Simulation summary

1. atomic Cl adsorbed on bare amorphous HfO2, coverage 0.84 per nm²: RPBE-D3//r2SCAN+rVV10 (remark: not checked against measurements; one small patch, and a learned potential made the glass) adsorption energy, defined as E(adsorbate/surface) − E(surface) − E(free adsorbate) -1.52 eV, adsorption energy referenced to half a gas-phase Cl2 molecule -0.22 eV